Relaxed structures from a DFT study of an As vacancy near the interface of pseudomorphic Al0.25Ga0.75As on GaAs(001)

They can include metastable forms and reference structures, such as a clean host or a free molecule. Learned potentials proposed many of the starting structures, and made any amorphous part.

A periodic cell (Al12As95Ga84, charge -1), relaxed in HSE06:
191
Lattice="11.3359 0 0 0 11.3359 0 0 0 34.0223" pbc="T T T"
As 1.435 1.395 0.667
As 7.101 1.393 0.657
As 4.268 4.234 0.666
As 9.943 4.234 0.657
As 1.425 7.051 0.656
As 7.101 7.068 0.666
As 4.285 9.911 0.656
As 9.94 9.901 0.666
Ga 0.018 2.819 2.083
Ga 5.686 2.815 2.08
Ga 8.521 5.649 2.081
Ga 2.847 5.651 2.085
Ga 0.014 8.477 2.082
Ga 5.684 8.489 2.085
Ga 2.859 11.322 2.082
Ga 8.517 11.317 2.083
As 4.264 1.407 3.512
As 9.93 1.406 3.507
As 1.427 4.24 3.513
As 7.096 4.239 3.507
As 4.261 7.075 3.508
As 9.928 7.071 3.512
As 1.431 9.904 3.502
As 7.095 9.909 3.513
Ga 2.844 2.826 4.932
Ga 8.511 2.824 4.929
Ga 0.008 5.658 4.933
Ga 5.677 5.659 4.928
Ga 2.842 8.493 4.93
Ga 8.51 8.492 4.932
Ga 0.011 11.325 4.925
Ga 5.677 11.327 4.933
As 1.419 1.413 6.353
As 7.089 1.415 6.356
As 4.255 4.249 6.355
As 9.921 4.247 6.356
As 1.42 7.082 6.355
As 7.087 7.081 6.355
As 4.253 9.916 6.355
As 9.923 9.916 6.353
Ga 0.001 2.832 7.778
Ga 5.669 2.833 7.778
Ga 2.835 5.668 7.779
Ga 8.502 5.667 7.778
Ga 0.001 8.501 7.778
Ga 5.668 8.501 7.778
Ga 2.835 11.335 7.778
Ga 8.504 11.335 7.778
As 4.246 1.422 9.2
As 9.914 1.422 9.201
As 1.412 4.256 9.2
As 7.08 4.256 9.201
As 4.245 7.091 9.202
As 9.914 7.09 9.2
As 1.412 9.924 9.201
As 7.079 9.924 9.2
Ga 5.66 0.007 10.627
Ga 11.329 0.007 10.625
Ga 2.827 2.841 10.625
Ga 8.495 2.841 10.626
Ga 5.661 5.675 10.625
Ga 11.329 5.676 10.627
Ga 2.826 8.51 10.627
Ga 8.495 8.509 10.625
As 1.404 1.431 12.045
As 7.071 1.431 12.047
As 4.239 4.264 12.045
As 9.905 4.265 12.046
As 1.403 7.1 12.049
As 7.072 7.097 12.045
As 4.236 9.933 12.049
As 9.905 9.932 12.045
Ga 2.815 0.017 13.476
Ga 8.487 0.014 13.472
Ga 5.653 2.85 13.475
Ga 11.322 2.849 13.472
Ga 2.82 5.683 13.472
Ga 8.486 5.683 13.475
Ga 5.653 8.516 13.472
Ga 11.32 8.521 13.476
As 4.228 1.44 14.892
As 9.898 1.438 14.889
As 1.398 4.271 14.889
As 7.064 4.272 14.895
As 4.231 7.105 14.891
As 9.896 7.108 14.892
As 1.39 9.946 14.898
As 7.065 9.938 14.889
Ga 5.643 0.02 16.315
Ga 11.305 0.031 16.332
Ga 2.81 2.859 16.325
Ga 8.482 2.854 16.32
Ga 5.644 5.692 16.325
Ga 11.316 5.693 16.315
Ga 2.811 8.525 16.317
Ga 8.477 8.525 16.325
As 7.056 1.439 17.73
As 1.387 1.455 17.746
As 4.219 4.285 17.744
As 9.897 4.28 17.73
As 1.389 7.115 17.731
As 7.051 7.117 17.744
As 4.222 9.947 17.732
As 9.881 9.949 17.746
Ga 2.797 0.021 19.164
Ga 8.449 0.023 19.182
Ga 5.637 2.853 19.156
Ga 11.313 2.887 19.182
Ga 2.8 5.709 19.176
Ga 8.482 5.699 19.156
Ga 5.627 8.536 19.177
Ga 11.315 8.539 19.164
As 4.215 1.44 20.572
As 9.897 1.439 20.567
As 1.38 4.323 20.616
As 7.053 4.283 20.559
As 4.193 7.143 20.604
As 9.895 7.121 20.572
As 1.394 9.941 20.59
As 7.013 9.956 20.616
Al 11.308 0.028 22.006
Ga 2.797 2.853 21.997
Ga 8.476 2.86 21.97
Al 5.63 5.706 21.97
Ga 8.484 8.539 21.998
Al 5.548 0.006 22.06
Al 11.33 5.789 22.06
Ga 2.787 8.549 22.094
As 1.418 1.414 23.407
As 7.039 1.445 23.365
As 4.222 4.295 23.386
As 9.891 4.298 23.365
As 7.041 7.114 23.386
As 9.923 9.917 23.408
As 1.308 7.257 23.571
As 4.079 10.028 23.57
Ga 8.491 0.03 24.741
Ga 11.306 2.845 24.741
Ga 5.655 2.869 24.793
Ga 2.75 5.689 24.781
Ga 8.467 5.681 24.793
Ga 5.646 8.586 24.781
Ga 2.518 0.018 25.223
Ga 11.32 8.818 25.225
As 10.021 1.315 26.153
As 4.288 1.455 26.204
As 1.42 4.209 26.208
As 7.134 4.202 26.207
As 4.294 7.041 26.164
As 9.881 7.048 26.204
As 7.126 9.915 26.208
Al 0.4 10.937 26.912
Al 5.71 0.023 27.562
Ga 8.593 2.742 27.593
Ga 2.85 2.788 27.646
Al 5.718 5.618 27.621
Al 11.313 5.625 27.562
Ga 8.548 8.486 27.646
Ga 3.09 8.245 27.853
As 1.37 1.226 28.832
As 10.109 9.966 28.832
As 7.132 1.379 29.024
As 4.274 4.234 29.036
As 9.957 4.203 29.024
As 1.383 7.03 29.04
As 7.102 7.061 29.036
As 4.305 9.952 29.039
Ga 0.054 2.702 30.335
Ga 8.633 11.282 30.335
Ga 2.798 0.016 30.399
Ga 5.705 2.806 30.431
Ga 8.53 5.63 30.431
Ga 11.319 8.538 30.398
Ga 2.864 5.625 30.461
Ga 5.71 8.472 30.461
As 4.269 1.386 31.836
As 9.957 1.379 31.839
As 1.421 4.173 31.815
As 9.95 7.067 31.836
As 7.162 9.915 31.815
As 7.108 4.228 31.863
As 4.263 7.072 31.873
As 1.437 9.899 31.85
Al 0.025 5.627 33.231
Al 5.708 11.31 33.232
Ga 2.86 2.807 33.26
Ga 8.534 2.802 33.255
Al 5.689 5.647 33.27
Ga 2.844 8.492 33.279
Ga 8.528 8.476 33.26
Al 0.024 11.311 33.263

A periodic cell (Al12As95Ga84, charge -1), relaxed in HSE06:
191
Lattice="11.3359 0 0 0 11.3359 0 0 0 34.0223" pbc="T T T"
As 4.246 4.248 0.65
As 4.274 9.93 0.639
As 9.899 9.912 0.639
As 1.413 1.406 0.658
As 7.081 1.405 0.65
As 9.928 4.256 0.65
As 1.412 7.084 0.655
As 7.078 7.086 0.652
Ga 0.003 2.834 2.075
Ga 5.666 2.831 2.069
Ga 2.83 5.665 2.074
Ga 8.503 5.669 2.07
Ga 5.666 8.504 2.074
Ga 11.322 8.499 2.066
Ga 2.847 11.335 2.069
Ga 8.502 11.332 2.074
As 4.253 1.417 3.505
As 9.918 1.416 3.5
As 7.084 4.25 3.497
As 1.417 4.25 3.506
As 4.249 7.084 3.5
As 9.917 7.083 3.505
As 1.416 9.917 3.49
As 7.084 9.918 3.505
Ga 0.004 0 4.918
Ga 5.669 0 4.926
Ga 2.835 2.834 4.926
Ga 8.501 2.834 4.922
Ga -0.001 5.668 4.926
Ga 5.668 5.668 4.921
Ga 2.829 8.501 4.919
Ga 8.501 8.502 4.926
As 4.248 9.918 6.349
As 9.921 9.92 6.349
As 1.417 1.416 6.351
As 7.085 1.418 6.352
As 4.252 4.252 6.352
As 9.918 4.25 6.352
As 1.416 7.085 6.351
As 7.084 7.084 6.351
Ga 2.834 0 7.775
Ga 8.504 0.001 7.775
Ga 0 2.834 7.775
Ga 5.669 2.835 7.776
Ga 2.834 5.669 7.776
Ga 8.502 5.668 7.776
Ga 0 8.503 7.775
Ga 5.667 8.502 7.775
As 4.251 1.418 9.2
As 9.919 1.418 9.202
As 1.417 4.252 9.201
As 7.085 4.252 9.201
As 4.251 7.087 9.202
As 9.919 7.086 9.2
As 1.417 9.92 9.201
As 7.085 9.92 9.201
Ga 0.001 0.001 10.628
Ga 5.667 0.002 10.628
Ga 2.835 2.835 10.627
Ga 8.502 2.836 10.627
Ga 0 5.67 10.627
Ga 5.669 5.669 10.627
Ga 2.834 8.504 10.628
Ga 8.504 8.504 10.627
As 7.086 7.086 12.05
As 1.417 1.419 12.05
As 7.085 1.419 12.05
As 4.253 4.252 12.05
As 9.918 4.254 12.05
As 1.418 7.087 12.051
As 4.249 9.922 12.053
As 9.922 9.92 12.053
Ga 2.831 0.003 13.483
Ga 8.502 0.002 13.477
Ga 0 2.837 13.477
Ga 5.669 2.837 13.481
Ga 2.836 5.67 13.477
Ga 8.502 5.67 13.48
Ga 0.005 8.504 13.483
Ga 5.669 8.504 13.477
As 4.251 1.421 14.902
As 9.918 1.421 14.898
As 1.418 4.254 14.896
As 7.086 4.254 14.905
As 4.254 7.087 14.898
As 9.919 7.088 14.901
As 1.418 9.922 14.911
As 7.086 9.921 14.897
Ga 5.668 0 16.328
Ga 11.324 0.003 16.335
Ga 2.832 2.84 16.33
Ga 8.504 2.835 16.334
Ga 0.004 5.67 16.327
Ga 5.668 5.673 16.333
Ga 2.848 8.507 16.335
Ga 8.504 8.508 16.33
As 1.419 1.414 17.744
As 7.082 1.414 17.748
As 9.928 4.25 17.749
As 1.414 7.096 17.741
As 4.245 4.261 17.751
As 7.087 7.093 17.75
As 4.274 9.915 17.761
As 9.899 9.931 17.761
Ga 0.005 2.825 19.181
Ga 5.66 2.829 19.168
Ga 2.831 5.691 19.18
Ga 8.512 5.678 19.169
Ga 0.005 8.521 19.172
Ga 5.704 8.513 19.215
Ga 2.831 11.325 19.172
Ga 8.468 11.334 19.213
As 4.255 1.397 20.584
As 9.926 1.394 20.602
As 1.419 4.259 20.587
As 7.087 4.253 20.566
As 4.242 7.119 20.605
As 9.922 7.11 20.585
As 1.419 9.922 20.602
As 7.087 9.924 20.699
Ga 2.841 2.82 21.994
Ga 8.491 2.82 21.989
Al 5.683 5.689 21.976
Al 11.334 5.692 21.993
Ga 2.844 8.541 22.075
Ga 8.606 8.531 22.117
Al 0.005 11.321 22.056
Al 5.564 11.305 22.109
As 1.405 1.447 23.414
As 7.104 1.372 23.403
As 4.302 4.221 23.361
As 9.879 4.297 23.368
As 1.431 7.064 23.426
As 7.056 7.129 23.406
As 10.135 9.845 23.609
As 4.036 10.032 23.62
Ga 5.692 2.81 24.803
Ga 11.305 2.886 24.758
Ga 2.873 5.614 24.76
Ga 8.471 5.695 24.802
Ga 5.6 8.554 24.805
Ga 8.559 11.298 24.81
Ga 0.378 8.421 25.236
Ga 2.396 0.091 25.274
As 9.96 1.422 26.188
As 4.249 1.453 26.218
As 1.42 4.251 26.209
As 7.083 4.251 26.211
As 9.917 7.041 26.233
As 4.21 7.079 26.186
As 7.084 9.921 26.216
Al 0.392 0.048 27.242
Ga 2.385 8.421 27.221
Ga 8.494 2.795 27.618
Ga 2.883 2.882 27.641
Al 11.29 5.604 27.639
Al 5.67 5.702 27.61
Ga 8.56 8.534 27.611
Al 5.6 11.305 27.6
As 4.037 9.83 28.806
As 10.131 10.007 28.817
As 1.44 1.432 28.994
As 7.063 1.368 29.005
As 1.376 7.037 29.014
As 7.096 7.12 29.005
As 9.88 4.21 29.052
As 4.294 4.29 29.052
Ga 5.563 8.524 30.309
Ga 8.601 11.316 30.316
Ga 5.686 2.816 30.435
Ga 11.33 2.805 30.426
Ga 2.843 5.682 30.436
Ga 8.483 5.681 30.435
Ga 11.331 8.525 30.369
Ga 2.842 11.306 30.361
As 7.083 9.919 31.727
As 4.246 1.39 31.824
As 9.922 1.391 31.847
As 1.415 4.244 31.839
As 4.25 7.108 31.846
As 9.92 7.108 31.826
As 1.417 9.919 31.829
As 7.083 4.249 31.861
Ga 2.832 2.817 33.246
Al -0.001 5.678 33.238
Ga 8.463 8.506 33.212
Al 5.7 11.327 33.206
Ga 8.508 2.825 33.259
Al 5.66 5.674 33.254
Ga 2.828 8.516 33.257
Al 0.005 11.318 33.254

A periodic cell (Al12As95Ga84, charge -2, net moment 1 μB), relaxed in HSE06:
191
Lattice="11.3359 0 0 0 11.3359 0 0 0 34.0223" pbc="T T T"
As 1.43 7.048 0.649
As 4.288 9.906 0.649
As 1.44 1.389 0.663
As 7.11 1.389 0.656
As 4.272 4.232 0.667
As 9.947 4.226 0.656
As 7.104 7.064 0.667
As 9.947 9.896 0.663
Ga 0.024 2.811 2.075
Ga 5.692 2.811 2.072
Ga 8.525 5.644 2.072
Ga 2.85 5.65 2.076
Ga 0.02 8.472 2.071
Ga 5.686 8.486 2.077
Ga 2.864 11.316 2.072
Ga 8.525 11.312 2.075
As 4.268 1.403 3.509
As 9.934 1.402 3.508
As 1.43 4.237 3.51
As 7.1 4.235 3.506
As 4.263 7.073 3.508
As 9.933 7.068 3.509
As 1.436 9.9 3.501
As 7.099 9.906 3.51
Ga 2.847 2.822 4.925
Ga 8.515 2.821 4.925
Ga 0.012 5.655 4.927
Ga 5.68 5.656 4.922
Ga 2.846 8.49 4.926
Ga 8.514 8.489 4.925
Ga 0.016 11.32 4.92
Ga 5.681 11.324 4.927
As 1.423 1.41 6.353
As 7.091 1.412 6.355
As 4.257 4.247 6.354
As 9.924 4.245 6.355
As 1.422 7.08 6.355
As 7.09 7.079 6.354
As 4.256 9.914 6.355
As 9.926 9.913 6.353
Ga 0.004 2.829 7.775
Ga 5.672 2.831 7.776
Ga 2.837 5.665 7.776
Ga 8.505 5.664 7.776
Ga 0.003 8.498 7.776
Ga 5.671 8.499 7.776
Ga 2.837 11.333 7.776
Ga 8.506 11.332 7.775
As 4.248 1.421 9.201
As 9.915 1.421 9.2
As 1.413 4.255 9.201
As 7.081 4.255 9.201
As 4.247 7.089 9.201
As 9.915 7.088 9.201
As 1.413 9.923 9.201
As 7.081 9.923 9.201
Ga 5.662 0.006 10.627
Ga 11.33 0.006 10.626
Ga 2.828 2.84 10.625
Ga 8.496 2.84 10.626
Ga 5.662 5.674 10.626
Ga 11.33 5.675 10.627
Ga 2.828 8.508 10.627
Ga 8.496 8.507 10.625
As 1.404 1.43 12.046
As 7.072 1.43 12.048
As 4.239 4.264 12.046
As 9.906 4.264 12.048
As 1.403 7.099 12.05
As 7.072 7.097 12.046
As 4.237 9.933 12.049
As 9.906 9.932 12.046
Ga 2.816 0.017 13.479
Ga 8.487 0.014 13.476
Ga 5.653 2.85 13.477
Ga 11.322 2.849 13.476
Ga 2.82 5.683 13.476
Ga 8.486 5.683 13.477
Ga 5.653 8.516 13.476
Ga 11.319 8.52 13.479
As 4.228 1.441 14.894
As 9.898 1.438 14.892
As 1.397 4.272 14.892
As 7.063 4.273 14.897
As 4.23 7.106 14.894
As 9.895 7.108 14.894
As 1.389 9.947 14.898
As 7.064 9.939 14.892
Ga 5.642 0.021 16.322
Ga 11.306 0.03 16.34
Ga 2.81 2.86 16.331
Ga 8.48 2.855 16.325
Ga 5.643 5.692 16.332
Ga 11.315 5.694 16.322
Ga 2.808 8.528 16.322
Ga 8.476 8.526 16.331
As 7.054 1.442 17.733
As 1.387 1.456 17.75
As 4.218 4.286 17.747
As 9.894 4.282 17.733
As 1.386 7.118 17.734
As 7.05 7.118 17.747
As 9.88 9.949 17.749
As 4.218 9.95 17.734
Ga 2.798 0.026 19.178
Ga 8.448 0.025 19.189
Ga 5.636 2.856 19.168
Ga 11.311 2.888 19.189
Ga 2.798 5.713 19.183
Ga 8.48 5.699 19.168
Ga 5.623 8.537 19.183
Ga 11.31 8.538 19.178
As 4.215 1.449 20.583
As 9.892 1.444 20.568
As 1.377 4.328 20.613
As 7.052 4.284 20.568
As 4.194 7.142 20.608
As 9.887 7.121 20.582
As 1.391 9.945 20.593
As 7.008 9.959 20.613
Al 11.303 0.033 22.013
Ga 2.795 2.87 22.011
Ga 8.475 2.861 21.992
Al 5.63 5.706 21.989
Ga 8.466 8.541 22.012
Al 5.557 0.014 22.071
Al 11.322 5.779 22.071
Ga 2.785 8.551 22.1
As 1.413 1.428 23.399
As 7.046 1.444 23.387
As 4.219 4.304 23.406
As 9.892 4.289 23.387
As 7.032 7.117 23.406
As 9.908 9.922 23.4
As 1.314 7.24 23.56
As 4.095 10.022 23.56
Ga 8.508 0.032 24.78
Ga 11.304 2.829 24.78
Ga 5.656 2.872 24.812
Ga 2.783 5.727 24.825
Ga 8.464 5.68 24.812
Ga 5.609 8.553 24.825
Ga 2.537 0.009 25.184
Ga 11.328 8.798 25.185
As 10.077 1.259 26.199
As 4.286 1.446 26.209
As 1.421 4.224 26.214
As 7.111 4.225 26.229
As 9.89 7.05 26.209
As 7.112 9.915 26.214
As 4.185 7.151 26.256
Al 0.563 10.774 26.914
Al 5.688 0.005 27.597
Ga 8.606 2.729 27.579
Ga 2.845 2.788 27.647
Al 11.331 5.648 27.597
Al 5.66 5.677 27.612
Ga 8.549 8.491 27.647
Ga 2.679 8.656 27.613
As 1.39 1.205 28.833
As 10.131 9.947 28.833
As 7.142 1.375 29.018
As 4.277 4.234 29.034
As 9.961 4.194 29.018
As 1.423 7.048 29.029
As 7.102 7.059 29.034
As 4.288 9.913 29.029
Ga 0.068 2.692 30.32
Ga 8.644 11.268 30.321
Ga 2.847 0.009 30.384
Ga 5.713 2.803 30.419
Ga 2.857 5.64 30.435
Ga 8.533 5.623 30.419
Ga 5.696 8.479 30.435
Ga 11.327 8.489 30.384
As 4.282 1.39 31.846
As 9.965 1.371 31.831
As 1.431 4.171 31.81
As 9.946 7.054 31.846
As 1.442 9.894 31.83
As 7.165 9.905 31.81
As 7.112 4.224 31.862
As 4.27 7.066 31.866
Ga 8.542 2.794 33.241
Al 0.03 5.616 33.223
Al 0.036 11.3 33.247
Al 5.721 11.306 33.223
Ga 2.864 2.807 33.251
Al 5.69 5.646 33.262
Ga 2.846 8.49 33.255
Ga 8.529 8.472 33.251

A periodic cell (Al12As95Ga84, charge -3), relaxed in HSE06:
191
Lattice="11.3359 0 0 0 11.3359 0 0 0 34.0223" pbc="T T T"
As 1.446 1.375 0.67
As 7.122 1.384 0.662
As 4.28 4.224 0.675
As 9.953 4.215 0.662
As 1.44 7.043 0.652
As 7.112 7.056 0.675
As 4.294 9.897 0.652
As 9.962 9.891 0.669
Ga 0.031 2.801 2.073
Ga 5.701 2.804 2.072
Ga 2.858 5.645 2.074
Ga 8.532 5.636 2.072
Ga 0.032 8.466 2.071
Ga 5.691 8.479 2.075
Ga 2.87 11.304 2.071
Ga 8.535 11.306 2.073
As 4.274 1.397 3.511
As 9.941 1.396 3.513
As 1.436 4.231 3.512
As 7.106 4.23 3.512
As 4.268 7.068 3.513
As 9.939 7.063 3.511
As 1.443 9.893 3.51
As 7.105 9.901 3.512
Ga 2.853 2.817 4.923
Ga 8.521 2.816 4.925
Ga 0.017 5.65 4.925
Ga 5.685 5.651 4.922
Ga 2.852 8.485 4.929
Ga 8.519 8.484 4.923
Ga 0.021 11.315 4.921
Ga 5.687 11.319 4.925
As 1.427 1.408 6.355
As 7.094 1.409 6.357
As 4.26 4.243 6.356
As 9.928 4.242 6.357
As 1.425 7.076 6.358
As 7.093 7.076 6.356
As 4.261 9.911 6.358
As 9.929 9.91 6.355
Ga 0.007 2.827 7.774
Ga 5.674 2.829 7.775
Ga 2.84 5.662 7.775
Ga 8.508 5.662 7.775
Ga 0.005 8.496 7.775
Ga 5.674 8.496 7.775
Ga 2.84 11.331 7.775
Ga 8.509 11.329 7.774
As 4.248 1.421 9.201
As 9.916 1.42 9.2
As 1.414 4.254 9.201
As 7.082 4.254 9.201
As 4.247 7.089 9.201
As 9.915 7.088 9.201
As 1.414 9.922 9.201
As 7.082 9.922 9.201
Ga 5.662 0.006 10.626
Ga 11.33 0.006 10.624
Ga 2.828 2.841 10.625
Ga 8.496 2.84 10.625
Ga 5.662 5.674 10.625
Ga 11.33 5.674 10.626
Ga 2.828 8.508 10.626
Ga 8.495 8.508 10.625
As 1.401 1.433 12.043
As 7.07 1.432 12.046
As 4.236 4.266 12.044
As 9.904 4.266 12.046
As 1.401 7.101 12.047
As 7.069 7.1 12.045
As 4.235 9.935 12.047
As 9.903 9.934 12.043
Ga 2.813 0.02 13.476
Ga 8.484 0.017 13.476
Ga 5.65 2.853 13.476
Ga 11.319 2.852 13.476
Ga 2.817 5.686 13.476
Ga 8.483 5.686 13.476
Ga 5.65 8.518 13.476
Ga 11.316 8.523 13.476
As 4.222 1.445 14.889
As 9.893 1.443 14.889
As 1.392 4.277 14.889
As 7.057 4.278 14.891
As 4.224 7.112 14.891
As 9.89 7.113 14.889
As 7.059 9.944 14.889
As 1.383 9.953 14.89
Ga 5.635 0.027 16.322
Ga 11.301 0.035 16.338
Ga 2.805 2.864 16.331
Ga 8.473 2.862 16.324
Ga 5.638 5.697 16.331
Ga 11.308 5.7 16.322
Ga 2.799 8.536 16.32
Ga 8.471 8.53 16.331
As 1.379 1.461 17.744
As 7.045 1.451 17.727
As 4.212 4.292 17.741
As 9.884 4.29 17.727
As 1.377 7.129 17.728
As 7.044 7.124 17.742
As 4.206 9.959 17.728
As 9.874 9.956 17.744
Ga 2.79 0.036 19.183
Ga 8.44 0.035 19.185
Ga 5.628 2.865 19.172
Ga 11.301 2.895 19.185
Ga 2.791 5.724 19.177
Ga 8.47 5.707 19.172
Ga 5.611 8.544 19.177
Ga 11.299 8.545 19.183
As 4.203 1.465 20.583
As 9.877 1.459 20.559
As 1.365 4.341 20.593
As 7.042 4.293 20.57
As 4.192 7.143 20.599
As 9.87 7.132 20.583
As 1.382 9.953 20.59
As 6.994 9.971 20.593
Al 11.287 0.048 22.006
Ga 2.78 2.899 22.012
Ga 8.464 2.871 22.006
Al 5.622 5.714 22.003
Ga 8.436 8.555 22.011
Al 5.555 0.025 22.066
Al 11.31 5.78 22.066
Ga 2.783 8.552 22.095
As 1.389 1.464 23.372
As 7.033 1.454 23.393
As 4.206 4.32 23.418
As 9.882 4.302 23.393
As 7.016 7.13 23.418
As 9.871 9.947 23.371
As 1.312 7.232 23.536
As 4.103 10.023 23.536
Ga 8.514 0.063 24.806
Ga 11.272 2.822 24.806
Ga 5.639 2.875 24.83
Ga 8.461 5.696 24.83
Ga 2.783 5.755 24.859
Ga 5.581 8.552 24.859
Ga 2.51 0.009 25.103
Ga 11.325 8.827 25.103
As 10.099 1.237 26.242
As 4.265 1.424 26.199
As 1.417 4.224 26.217
As 7.086 4.25 26.236
As 9.912 7.07 26.199
As 7.112 9.919 26.217
As 4.124 7.212 26.317
Al 0.806 10.529 26.889
Ga 8.605 2.731 27.547
Al 0.009 5.662 27.61
Al 5.628 5.708 27.609
Al 5.675 11.327 27.61
Ga 2.839 2.774 27.651
Ga 8.562 8.497 27.651
Ga 2.554 8.783 27.681
As 1.393 1.177 28.828
As 10.159 9.943 28.827
As 7.15 1.371 29.008
As 4.284 4.223 29.035
As 9.965 4.186 29.008
As 7.113 7.052 29.035
As 1.454 7.017 29.065
As 4.32 9.882 29.065
Ga 0.087 2.681 30.302
Ga 8.655 11.249 30.302
Ga 2.875 0.006 30.378
Ga 5.725 2.792 30.411
Ga 8.544 5.611 30.411
Ga 11.33 8.462 30.378
Ga 2.86 5.609 30.451
Ga 5.728 8.477 30.451
As 9.974 1.363 31.822
As 1.436 4.149 31.83
As 1.451 9.886 31.824
As 7.188 9.901 31.83
As 4.297 1.386 31.858
As 7.12 4.217 31.863
As 9.95 7.039 31.858
As 4.285 7.051 31.871
Ga 8.553 2.783 33.23
Al 0.038 5.604 33.226
Ga 2.854 8.482 33.242
Al 0.046 11.291 33.235
Al 5.732 11.298 33.226
Ga 2.873 2.792 33.258
Al 5.699 5.638 33.264
Ga 8.545 8.464 33.258

A periodic cell (Al12As95Ga84, charge -3), relaxed in HSE06:
191
Lattice="11.3359 0 0 0 11.3359 0 0 0 34.0223" pbc="T T T"
As 1.39 1.384 0.687
As 7.056 1.395 0.677
As 4.232 4.229 0.676
As 9.899 4.234 0.683
As 1.392 7.061 0.678
As 7.062 7.061 0.682
As 4.221 9.898 0.687
As 9.9 9.901 0.678
Ga 5.651 2.819 2.09
Ga 11.319 2.817 2.089
Ga 2.817 5.65 2.085
Ga 8.484 5.652 2.092
Ga 5.65 8.486 2.088
Ga 11.318 8.484 2.088
Ga 2.811 11.314 2.099
Ga 8.483 11.32 2.085
As 4.235 1.402 3.522
As 9.901 1.402 3.521
As 1.402 4.236 3.52
As 7.069 4.236 3.524
As 4.235 7.069 3.52
As 9.903 7.071 3.523
As 1.397 9.9 3.528
As 7.069 9.905 3.52
Ga 2.824 2.825 4.935
Ga 8.492 2.824 4.936
Ga 5.657 5.659 4.935
Ga 11.326 5.658 4.934
Ga 2.824 8.489 4.936
Ga 8.492 8.493 4.935
Ga 5.658 11.327 4.934
Ga 11.322 11.326 4.936
As 1.408 1.409 6.361
As 7.076 1.409 6.362
As 4.242 4.243 6.362
As 9.911 4.244 6.361
As 1.408 7.076 6.363
As 7.076 7.077 6.361
As 4.243 9.911 6.361
As 9.909 9.911 6.363
Ga 5.665 2.832 7.78
Ga 11.333 2.832 7.781
Ga 2.831 5.665 7.781
Ga 8.499 5.666 7.781
Ga 5.665 8.5 7.781
Ga 11.333 8.5 7.781
Ga 2.831 11.333 7.78
Ga 8.498 11.334 7.781
As 4.249 1.416 9.2
As 9.917 1.417 9.2
As 1.416 4.25 9.201
As 7.084 4.25 9.2
As 4.25 7.084 9.2
As 9.918 7.085 9.201
As 1.416 9.918 9.201
As 7.084 9.918 9.201
Ga 0.004 0.005 10.626
Ga 5.672 0.005 10.626
Ga 2.838 2.839 10.626
Ga 8.506 2.839 10.626
Ga 0.005 5.674 10.627
Ga 5.673 5.673 10.626
Ga 2.839 8.506 10.626
Ga 8.507 8.508 10.627
As 1.422 1.424 12.039
As 7.09 1.424 12.04
As 4.257 4.257 12.04
As 9.925 4.258 12.04
As 1.425 7.092 12.042
As 7.091 7.092 12.04
As 4.258 9.925 12.039
As 9.925 9.927 12.042
Ga 2.845 0.011 13.468
Ga 8.512 0.013 13.475
Ga 0.011 2.847 13.472
Ga 5.679 2.846 13.473
Ga 2.847 5.679 13.474
Ga 8.515 5.682 13.47
Ga 0.014 8.517 13.473
Ga 5.68 8.514 13.472
As 4.261 1.428 14.878
As 9.931 1.433 14.882
As 1.43 4.263 14.882
As 7.099 4.266 14.878
As 4.267 7.098 14.882
As 9.934 7.101 14.878
As 1.433 9.936 14.88
As 7.097 9.932 14.882
Ga 0.019 0.021 16.318
Ga 5.679 0.015 16.318
Ga 2.849 2.846 16.319
Ga 8.521 2.86 16.32
Ga 0.021 5.692 16.317
Ga 5.694 5.689 16.319
Ga 2.855 8.521 16.319
Ga 8.524 8.523 16.32
As 1.43 1.439 17.728
As 7.102 1.436 17.712
As 4.272 4.269 17.712
As 9.938 4.284 17.722
As 1.436 7.112 17.72
As 7.115 7.104 17.725
As 4.272 9.934 17.729
As 9.947 9.938 17.72
Ga 2.831 -0.001 19.17
Ga 8.53 0.029 19.152
Ga 0.022 2.877 19.168
Ga 5.691 2.856 19.153
Ga 2.866 5.696 19.152
Ga 8.549 5.714 19.185
Ga 0.026 8.527 19.181
Ga 5.707 8.526 19.171
As 4.263 1.436 20.539
As 9.939 1.452 20.552
As 1.43 4.317 20.559
As 7.115 4.276 20.553
As 4.283 7.105 20.555
As 9.96 7.123 20.604
As 1.431 9.933 20.596
As 7.152 9.93 20.56
Al 5.702 0.011 21.94
Ga 2.84 2.869 21.962
Ga 8.536 2.874 22.006
Al 5.713 5.701 21.987
Ga 2.809 8.431 22.045
Al 11.272 11.32 22.023
Al 0.114 5.785 22.074
Ga 8.625 8.614 22.092
As 1.424 1.442 23.326
As 4.302 9.922 23.316
As 7.085 1.435 23.364
As 4.278 4.267 23.362
As 9.96 4.314 23.389
As 7.146 7.106 23.389
As 1.33 7.27 23.575
As 10.112 9.859 23.565
Ga 2.799 5.708 24.71
Ga 2.782 11.258 24.722
Ga 8.541 11.303 24.71
Ga 0.013 2.838 24.788
Ga 5.671 2.841 24.799
Ga 5.679 8.504 24.787
Ga 8.614 5.771 24.888
As 10.108 7.269 26.104
As 4.227 1.388 26.155
As 9.846 1.458 26.184
As 1.415 4.273 26.202
As 7.103 4.28 26.185
As 4.284 7.018 26.181
As 7.106 9.917 26.201
Ga 1.421 9.964 26.245
Ga 2.751 8.396 27.497
Al 11.176 11.281 27.548
Ga 2.799 2.794 27.574
Ga 8.458 2.845 27.605
Al 5.664 5.631 27.602
Al 11.249 5.702 27.555
Ga 8.536 8.405 27.551
Al 5.631 11.3 27.575
As 1.349 1.355 28.978
As 7.043 1.387 29.021
As 4.222 4.216 29.021
As 9.907 4.237 29.027
As 1.396 7.009 29.04
As 7.058 7.064 29.028
As 4.199 9.856 28.975
As 9.835 9.891 29.059
Ga 5.636 2.805 30.425
Ga 11.316 2.795 30.411
Ga 2.795 5.618 30.441
Ga 8.48 5.649 30.423
Ga 5.626 8.485 30.408
Ga 11.322 8.479 30.395
Ga 2.801 11.295 30.377
Ga 8.441 11.301 30.45
As 4.212 1.377 31.851
As 9.889 1.388 31.865
As 1.385 4.203 31.884
As 7.059 4.228 31.866
As 4.224 7.054 31.863
As 9.903 7.066 31.863
As 1.392 9.897 31.855
As 7.028 9.888 31.889
Ga 2.81 2.794 33.272
Ga 8.481 2.813 33.266
Al 5.646 5.648 33.265
Al 11.312 5.644 33.264
Ga 2.809 8.479 33.258
Ga 8.48 8.479 33.264
Al 5.625 11.314 33.274
Al 11.313 11.311 33.259
